Calculated properties

Crystal & Space group & Method & Distance between the two spins' conduction bottoms [eV] \\
\hline
NiS2O6F2 & P-3 & GW (G0W0@r²SCAN) & 1.64 \\